First-principles data

clean TiN (100) facet, reaction MoO2(acac)2 → MoO2(acac)* + acac* (MoO2(acac)2 = bis(acetylacetonato)dioxomolybdenum), 1.78 nm² slab cell, gas phase at 10 Pa | transition-state theory on optB88-vdW//r²SCAN+rVV10 (remark: r2SCAN+rVV10 missed its lab check on sticking probabilities; a higher saddle may lie on the way; crowded by its periodic images; the adsorbed molecule has a nearly broken bond; the product can fall back, so it assumes a further step that takes 1 s; the saddle may be that of another motion) | log10 of the site-normalised net rate (s⁻¹) at 150 °C, parallel reactions not considered: -5.5 | log10 of the site-normalised net rate (s⁻¹) at 250 °C, parallel reactions not considered: -4.4 | log10 of the site-normalised net rate (s⁻¹) at 350 °C, parallel reactions not considered: -3.6 | log10 of the site-normalised net rate (s⁻¹) at 450 °C, parallel reactions not considered: -3.0
amorphous HfO2 surface with an OH density of 6.7 nm⁻², reaction O-H* + Hf(OiPr)4 → O-Hf(OiPr)3* + iPrOH (Hf(OiPr)4 = tetraisopropoxohafnium) at a full inhibitor layer of (dimethylamino)trimethylsilane (bound by SiMe3(NMe2) + H* → SiC3H9* + C2H7N; 2.5 per nm²), lateral cell area: 1.19 nm² | r²SCAN+rVV10 (remark: not checked against measurements; a surface atom is drawn up, over an unknown barrier; one patch of a glass that a learned potential made; the top may be a constrained point on the way into the layer) | transition-state energy relative to the separated reactants: 0.27 eV | ΔE_TS, inhibited minus uninhibited surface, each at its best site: 2.95 eV
methylated amorphous SiO2 (a model of SiOCH), with 2.8 Si-CH3 and 1.4 OH per nm², reaction C2H3O2* + N2H4 → AcOH + NHNH2* at a full inhibitor layer of acetic acid (bound by AcOH + OH* → C2H3O2* + H2O; 0.7 per nm²), 1.45 nm² cell | r²SCAN+rVV10 (remark: one patch of a glass that a learned potential made; the slab may have a lower form) | r(N–Si) for the bond formed, product structure: 1.68 angstrom
bare tungsten(110), reaction LaCp3 → C15H14La* + H* (by C-H scission; LaCp3 = tris(cyclopentadienyl)lanthanum) at a full inhibitor layer of (dimethylamino)trimethylsilane (bound by SiMe3(NMe2) → SiC5H14N* + ½ H2; 2.0 per nm²), less one molecule per cell,, lateral cell area: 1.48 nm² | rev-vdW-DF2//r²SCAN+rVV10 (remark: not checked against measurements) | reaction energy from the separated reactants to the adsorbed products: -2.98 eV